Computed values

compound & space group & functional & result \\
\hline
tantalum iron cobalt arsenide (TaFeCo$_{2}$As$_{2}$) & No. 26 & SevenNet-l3i5 (machine-learned potential) & VRH shear modulus G 48.94 GPa; VRH Young's modulus 134.0 GPa; max. Γ phonon freq. (computed cell) 326.4 cm^-1; ν (Hill average) 0.369; aggregate compressional wave velocity V$_{P}$ 4.742 km/s; polycrystalline transverse sound velocity 2.159 km/s \\
ordered AuCuAl$_{1.5}$In$_{0.5}$Te$_{4}$ & No. 5 & PET-OMat-S (machine-learned potential) & VRH shear modulus G 18.55 GPa; VRH Young's modulus 49.17 GPa; max. Γ phonon freq. (computed cell) 304.2 cm^-1; mixing energy relative to AuCuIn$_{2}$Te$_{4}$ and AuCuAl$_{2}$Te$_{4}$ in the I-4 structure 5.445 meV/atom; ν (Hill average) 0.325; aggregate compressional wave velocity V$_{P}$ 3.466 km/s \\
nickel vanadium oxide (NiV$_{2}$O$_{6}$) & No. 38 & SevenNet-0 (machine-learned potential) & VRH shear modulus G 13.92 GPa; VRH Young's modulus 38.63 GPa; ν (Hill average) 0.388; aggregate compressional wave velocity V$_{P}$ 4.980 km/s; polycrystalline transverse sound velocity 2.132 km/s; Debye temperature from elastic constants 287.9 K \\
lutetium molybdenum oxide (Lu$_{2}$MoO$_{6}$) & No. 121 & PBEsol & VRH shear modulus G 45.98 GPa; VRH Young's modulus 124.5 GPa; C11 177.3 GPa; C12 125.4 GPa; C13 110.4 GPa \\
Ti$_{5}$Al$_{3}$ intermetallic & No. 69 & MACE-MPA-0 (machine-learned potential) & VRH shear modulus G 49.23 GPa; VRH Young's modulus 130.0 GPa; ν (Hill average) 0.321; aggregate compressional wave velocity V$_{P}$ 6.823 km/s; polycrystalline transverse sound velocity 3.507 km/s; Debye temperature from elastic constants 458.3 K \\
zinc copper oxide (ZnCu$_{3}$O$_{4}$) & No. 221 & SevenNet-l3i5 (machine-learned potential) & VRH shear modulus G 48.27 GPa; VRH Young's modulus 132.2 GPa; max. Γ phonon freq. (computed cell) 458.8 cm^-1; ν (Hill average) 0.369; aggregate compressional wave velocity V$_{P}$ 5.809 km/s; polycrystalline transverse sound velocity 2.647 km/s \\
lanthanum thallium bismuth selenide (LaTl$_{2}$BiSe$_{4}$) & No. 10 & PET-OMat-S (machine-learned potential) & VRH shear modulus G 17.53 GPa; VRH Young's modulus 45.06 GPa; max. Γ phonon freq. (computed cell) 147.8 cm^-1; ν (Hill average) 0.285; aggregate compressional wave velocity V$_{P}$ 2.889 km/s; polycrystalline transverse sound velocity 1.583 km/s \\
ordered GaTe$_{0.25}$S$_{0.75}$ & No. 8 & PET-OMAD-S+D3(BJ) (machine-learned potential) & VRH shear modulus G 19.39 GPa; VRH Young's modulus 49.38 GPa; ν (Hill average) 0.273 \\
Zr$_{5}$Ni$_{2}$Pt intermetallic & No. 115 & SevenNet-0 (machine-learned potential) & VRH shear modulus G 20.26 GPa; VRH Young's modulus 57.45 GPa; C11 151.6 GPa; C12 87.80 GPa; C13 89.69 GPa; C33 232.4 GPa \\
ordered Sn$_{0.2}$Ge$_{0.8}$S$_{0.2}$Se$_{0.8}$ & No. 160 & PET-OMAD-S (machine-learned potential) & VRH shear modulus G 25.90 GPa; VRH Young's modulus 65.05 GPa; C11 95.00 GPa; C12 27.03 GPa; C13 33.43 GPa; C33 45.50 GPa \\
SrY$_{4}$Pt$_{4}$ intermetallic & No. 12 & PET-OMAD-S (machine-learned potential) & VRH shear modulus G 25.11 GPa; VRH Young's modulus 66.51 GPa; max. Γ phonon freq. (computed cell) 182.6 cm^-1; ν (Hill average) 0.324; aggregate compressional wave velocity V$_{P}$ 3.258 km/s; polycrystalline transverse sound velocity 1.661 km/s \\
Pt2Ni5Al7 & P2/m & SevenNet-l3i5 (machine-learned potential) & VRH shear modulus G 30.12 GPa; VRH Young's modulus 85.23 GPa; ν (Hill average) 0.415; aggregate compressional wave velocity V$_{P}$ 5.074 km/s; polycrystalline transverse sound velocity 1.934 km/s; Debye temperature from elastic constants 278.9 K \\
Ag4Ta3NbO12 & Im-3m & SevenNet-l3i5 (machine-learned potential) & VRH shear modulus G 81.04 GPa; VRH Young's modulus 215.0 GPa; max. Γ phonon freq. (computed cell) 881.4 cm^-1; ν (Hill average) 0.326; aggregate compressional wave velocity V$_{P}$ 6.215 km/s; polycrystalline transverse sound velocity 3.155 km/s \\
EuHCl & P4/nmm & vdW-DF2 & VRH shear modulus G 24.32 GPa; VRH Young's modulus 61.25 GPa; C11 76.06 GPa; C12 25.03 GPa; C13 30.37 GPa; C33 59.38 GPa \\
Co$_{7}$Ge$_{3}$Si & No. 156 & PET-OMat-S (machine-learned potential) & VRH shear modulus G 58.11 GPa; VRH Young's modulus 156.2 GPa; C11 282.5 GPa; C12 176.1 GPa; C13 101.4 GPa; C33 217.8 GPa \\
calcium cobalt nickel oxide (Ca$_{2}$CoNiO$_{2}$) & No. 121 & MACE-MPA-0 (machine-learned potential) & VRH shear modulus G 35.36 GPa; VRH Young's modulus 92.26 GPa; max. Γ phonon freq. (computed cell) 632.7 cm^-1; mixing energy relative to CaNiO and CaCoO in the P42/mmc structure -10.98 meV/atom; ν (Hill average) 0.305; aggregate compressional wave velocity V$_{P}$ 5.627 km/s \\